Calculated properties

monoclinic hafnium dioxide, S_O–Mg_Hf, net charge +2, at the O lattice position having 3 Hf atoms 2.04 to 2.14 Å away by r²SCAN (remark: such values missed their lab check) => O 1s binding energy shift relative to defect-free bulk in the initial-state approximation (single atom 3.2 Å from the defect centre) 0.56 eV, O 1s binding energy shift relative to defect-free bulk in the initial-state approximation (single atom 3.3 Å from the defect centre) 0.60 eV, O 1s binding energy shift relative to defect-free bulk in the initial-state approximation (single atom 3.5 Å from the defect centre) 0.50 eV, O 1s binding energy shift relative to defect-free bulk in the initial-state approximation (single atom 3.7 Å from the defect centre) 0.46 eV, O 1s binding energy shift relative to defect-free bulk in the initial-state approximation (single atom 3.8 Å from the defect centre) 0.92 eV, O 1s binding energy shift relative to defect-free bulk in the initial-state approximation (single atom 4.7 Å from the defect centre) 0.56 eV